DFT-PBE gives Pb₂SeTe(112̄0) (space group R3̄m, No. 166) (9.0 Å slab) an electron affinity of 3.78 eV.